Task: estimate the r²SCAN + Landauer transport result for Al at the (114)[1-10] Σ9 STGB of fcc Ir (substituting for Ir, 3.19 solute atoms per nm²) (remark: this method missed its lab check on pure metals' clean boundaries; a lower structure may exist; may not be converged).
Answer: ΔRA relative to the clean boundary 0.107 fΩ m², areal resistance 0.657 fΩ m², mean probability of electron backscattering at the interface 57.4 % and ballistic Landauer conductance per unit area 0.8741 ×10¹⁵ S/m²